Simulation summary

Within rev-vdW-DF2//r2SCAN+rVV10, the etch step (*O)3SiH + HF(g) + H2O(g) → (*O)3SiF + H2(g) + H2O(g) (HF replacing H, with H2O as the proton's relay) on (101)-oriented α-cristobalite SiO₂ with 4.9 single surface silanol groups per square nanometer (supercell cross-section 1.63 nm²) (remark: r2SCAN+rVV10 missed its lab check on barriers) is found to have an E(TS) − E(adsorbed reactants) of 1.30 eV, a transition-state energy relative to the separated reactants of 0.00 eV and a reverse barrier from the adsorbed products of 2.09 eV.
The reaction O-H* + O-Hf(NEtMe)3* → (O)2Hf(NEtMe)2* + HNEtMe (later ligand exchange; following O-H* + Hf(NEtMe)4 → O-Hf(NEtMe)3* + HNEtMe; the grafted Hf is bonded to one O of the surface) on Si(100)-(2×1), OH + H on every dimer, non-alternating (all OH on the same side of the dimer row) (periodic surface cell, 1.18 nm²) was studied in r2SCAN+rVV10 (remark: this method missed its lab check on barriers; may be largely strain), where its activation barrier equals 0.18 eV, its reverse barrier from the adsorbed products equals 1.16 eV and its energetic span of the reaction path, desorption included (largest rise from any state to a later one) equals 0.95 eV.